Simulation summary

a-InGaZnO₄, O atom (bonded to 1 Ga and 2 Zn; 2.81 Å from the defect) at an O vacancy holding one H (charge -1; as H on metal; the missing O was bonded to 2 Ga and 2 Zn; nearest metals Zn at 2.0 Å, Ga at 2.0 Å, Zn at 2.0 Å, Ga at 2.4 Å and Zn at 3.3 Å) / LAK on r2SCAN geometries (remark: such values missed their lab check; a learned potential made the glass; metals trap two of the electrons, and in HSE06 such forms are almost never as stable as charge +1) / ¹⁷O C_Q 4.67 MHz